Task: estimate the r²SCAN+rVV10 result for CrVB2 [No. 38] (2.5 GPa).
Answer: density of states within about 0.2 eV of the Fermi energy 0.512 states/eV per atom and average band velocity magnitude at EF 3.719 10⁵ m/s